r2SCAN run on Nb2Sn3(010) surface in Cmce, No. 64, 10.1 Å slab finished: density of electronic states g(E) within roughly 0.2 eV on either side of the Fermi level = 0.540 states/eV per atom
r²SCAN+SOC run on W2Rh3Zn(110) surface in P4/mmm, No. 123, 5.9 Å slab finished: density of electronic states g(E) within roughly 0.2 eV on either side of the Fermi level = 0.759 states/eV per atom
r²SCAN-L run on Sc3AsTe2(010) surface in C2/c, No. 15, 12.0 Å slab finished: density of electronic states g(E) within roughly 0.2 eV on either side of the Fermi level = 0.736 states/eV per atom
LDA run on BaPdGeSi2(100) surface in I4mm, No. 107, 4.4 Å slab (remark: doubtful) finished: density of electronic states g(E) within roughly 0.2 eV on either side of the Fermi level = 0.543 states/eV per atom
HSE06 run on Zr5Fe4Co(110) surface in P4/mmm, No. 123, 8.8 Å slab finished: density of electronic states g(E) within roughly 0.2 eV on either side of the Fermi level = 0.517 states/eV per atom, highest spin magnetic moment among all atomic sites = 2.933 μ_B
TM run on PdCu2Al(110) surface in F-43m, No. 216, 6.3 Å slab (remark: doubtful) finished: density of electronic states g(E) within roughly 0.2 eV on either side of the Fermi level = 0.450 states/eV per atom
HSEsol run on Nb2Mo2CN3 in P2/m, No. 10 finished: density of electronic states g(E) within roughly 0.2 eV on either side of the Fermi level = 0.196 states/eV per atom
r²SCAN+SOC run on AlB3As4 in R3m, (11-20) surface, 5.2 Å film finished: density of electronic states g(E) within roughly 0.2 eV on either side of the Fermi level = 0.327 states/eV per atom
PBEsol run on TiCo2Al2 in I4mm, No. 107 finished: density of electronic states g(E) within roughly 0.2 eV on either side of the Fermi level = 0.719 states/eV per atom, GH = 83.80 GPa, Young's modulus (Voigt–Reuss–Hill average) = 215.2 GPa, c11 = 288.4 GPa, c12 = 90.63 GPa, c13 = 138.1 GPa
vdW-DF-cx run on Fe3Ga2 in R-3m, (11-20) surface, 8.1 Å film finished: density of electronic states g(E) within roughly 0.2 eV on either side of the Fermi level = 0.860 states/eV per atom, near-EF spin polarization = -44.22 %, highest spin magnetic moment among all atomic sites = 2.484 μ_B
PBEsol run on Hf3TaMn4(110) surface in P4/mmm, No. 123, 6.6 Å slab finished: density of electronic states g(E) within roughly 0.2 eV on either side of the Fermi level = 1.151 states/eV per atom, near-EF spin polarization = -50.16 %, highest spin magnetic moment among all atomic sites = 2.141 μ_B
TM run on RhCu2Al3 in P4/mmm, No. 123 finished: density of electronic states g(E) within roughly 0.2 eV on either side of the Fermi level = 0.361 states/eV per atom
HSE06 run on HfZrTi2N4 in P4mm, No. 99 finished: density of electronic states g(E) within roughly 0.2 eV on either side of the Fermi level = 0.321 states/eV per atom
TM run on HfTi4N5(110) surface in I4/mmm, No. 139, 6.4 Å slab finished: density of electronic states g(E) within roughly 0.2 eV on either side of the Fermi level = 0.416 states/eV per atom
r²SCAN+SOC run on Mg5Zr4(101) surface in I4/mmm, No. 139, 7.6 Å slab finished: density of electronic states g(E) within roughly 0.2 eV on either side of the Fermi level = 0.999 states/eV per atom
r2SCAN run on YNiZn3 in P21/m, (010) surface, 4.0 Å film finished: density of electronic states g(E) within roughly 0.2 eV on either side of the Fermi level = 0.527 states/eV per atom
r2SCAN run on Nb2Al3 in C2/m, (100) surface, 6.9 Å film finished: density of electronic states g(E) within roughly 0.2 eV on either side of the Fermi level = 0.422 states/eV per atom
PBEsol run on Zr3Ta2C5, thin (100)-oriented layer, ~14 Å thick ({211} of the parent cubic lattice) finished: density of electronic states g(E) within roughly 0.2 eV on either side of the Fermi level = 0.419 states/eV per atom
r²SCAN+SOC run on PdGa3Sn in P21/m, (010) surface, 5.8 Å film (remark: doubtful) finished: density of electronic states g(E) within roughly 0.2 eV on either side of the Fermi level = 0.372 states/eV per atom
r2SCAN run on MgCu5(100) surface in C2/m, No. 12, 7.8 Å slab finished: density of electronic states g(E) within roughly 0.2 eV on either side of the Fermi level = 0.302 states/eV per atom
r2SCAN run on MgCo4Ga3 in R-3m, No. 166 finished: density of electronic states g(E) within roughly 0.2 eV on either side of the Fermi level = 0.285 states/eV per atom, GH = 105.4 GPa, Young's modulus (Voigt–Reuss–Hill average) = 264.0 GPa, c11 = 332.1 GPa, c12 = 109.7 GPa, c13 = 90.18 GPa
LDA run on TiWSi(100) surface in Pnma, No. 62, 10.0 Å slab finished: density of electronic states g(E) within roughly 0.2 eV on either side of the Fermi level = 0.706 states/eV per atom
HSEsol run on Hf6CoPd2(010) surface in Amm2, No. 38, 6.9 Å slab finished: density of electronic states g(E) within roughly 0.2 eV on either side of the Fermi level = 0.814 states/eV per atom
r²SCAN+D3(BJ) run on ZrVTe4 in P2/m, sheet, 1 layer (remark: doubtful) finished: density of electronic states g(E) within roughly 0.2 eV on either side of the Fermi level = 0.361 states/eV per atom, near-EF spin polarization = 50.03 %
r2SCAN run on YTiGe in I4/mmm, No. 139 finished: density of electronic states g(E) within roughly 0.2 eV on either side of the Fermi level = 0.449 states/eV per atom, near-EF spin polarization = 38.14 %, highest spin magnetic moment among all atomic sites = 1.086 μ_B
LDA run on Co2Cu2Al(001) surface in I4/mmm, No. 139, 14.2 Å slab finished: density of electronic states g(E) within roughly 0.2 eV on either side of the Fermi level = 1.180 states/eV per atom, near-EF spin polarization = -64.24 %, highest spin magnetic moment among all atomic sites = 0.707 μ_B
PBEsol run on Mn2Al3Si2(010) surface in Cm, No. 8, 4.5 Å slab (remark: doubtful: the cells may differ in a second way, such as a distortion that only some of them made, so their differences needn't come from the stated change) finished: density of electronic states g(E) within roughly 0.2 eV on either side of the Fermi level = 0.685 states/eV per atom, near-EF spin polarization = -19.21 %
HSE12s run on Ti2Pt3Cu3(10-10) surface in R32, No. 155, 8.1 Å slab finished: density of electronic states g(E) within roughly 0.2 eV on either side of the Fermi level = 0.419 states/eV per atom
HSE06 run on Ca2Ir2In, thin (100)-oriented layer, approximately 10 Å thick, indexed in the ordered unit cell, with Y on the outermost Ca sites finished: density of electronic states g(E) within roughly 0.2 eV on either side of the Fermi level = 0.351 states/eV per atom
HSE06 run on RuRh2Pt(100) surface in I4/mmm, No. 139, 9.5 Å slab finished: density of electronic states g(E) within roughly 0.2 eV on either side of the Fermi level = 0.923 states/eV per atom
HSE06 run on V2Pt(101) surface in I4/mmm, No. 139, 12.9 Å slab finished: density of electronic states g(E) within roughly 0.2 eV on either side of the Fermi level = 0.570 states/eV per atom
r2SCAN run on Ni5As in C2/m, (110) surface, 12.2 Å film finished: density of electronic states g(E) within roughly 0.2 eV on either side of the Fermi level = 1.336 states/eV per atom